{"formula": "Gd6WO12", "sg": "R-3", "case": "Gd and W on each other's sites, charge: 0", "xc": "r²SCAN", "site-exchange energy for two neighboring atoms [eV]": 1.95}
{"formula": "Bi3GaS6", "sg": "Cmc21", "case": "Ga vacancy, in the growth that favours it most", "xc": "r2SCAN+rVV10 with HSE06 band edges", "remark": "further charges may be stable", "defect formation energy E^f for a mid-gap Fermi level [eV]": 1.16}
{"formula": "La2SiO5", "sg": "P21/c", "case": "(010) surface, ending in O over La, from the bulk band edges", "xc": "r²SCAN", "ionization potential (IP) [eV]": 6.16}
{"formula": "Sr7In3O2", "sg": "Cmmm, No. 65", "case": "(010) slab, top layer Sr, then In and, on the other side, top layer Sr2O, then SrIn", "xc": "r²SCAN", "average surface energy [J/m^2]": 0.55, "mean tensile surface stress averaged over in-plane directions [N/m]": 1.1}